DFT results

With DD-PBE0, we obtain for BeCaO2 in I-42d (+1% biaxial strain in the (001) plane) an onset of strong absorption (10 per μm) of 8.351 eV, a reflectance at 589 nm of 7.383 %, a refractive index at 589 nm of 1.746, an extinction coefficient at 589 nm of 0.000, a refractive index at 193 nm of 1.946 and an extinction coefficient at 193 nm of 0.000. Calculations on Sn<sub>6</sub>S<sub>2</sub>SeTe<sub>3</sub> in Pmmm with GGA-PBEsol yield a volume of 28.1 Å³/atom. With r2SCAN0, we obtain for Cu<sub>2</sub>CdSiS<sub>2</sub>Se<sub>2</sub> in Fmm2 a calculated smallest direct gap of 2.842 eV. With PET-OMAD-S (machine-learned potential), we obtain for KHCl<sub>2</sub> in R-3m (remark: doubtful: it includes the strain energy of another functional's geometry) an energy relative to the P21/m structure of -26.56 meV/atom. With PBEsol+D3(BJ), we obtain for 21H-silicon carbide (+2% biaxial strain in the (0001) plane) a calculated band gap of 1.40 eV. In the lab, unstrained SiC (α, P63mc) shows a band gap of 3.02 eV (indirect). With rMGGAC, we obtain for Fe<sub>6</sub>SiGe in P4/mmm (spins alternating (100) planes) a net magnetic moment of 0.07 μB/atom. Calculations on MgAt<sub>2</sub> in I-42d with optB86b-vdW yield a calculated smallest direct gap of 2.645 eV. With WC, we obtain for Hf<sub>3</sub>Zr<sub>3</sub>PdSb<sub>2</sub> in P-62m (+4.5% biaxial strain in the (0001) plane) a density of states within about 0.2 eV of the Fermi level of 0.596 states/eV per atom.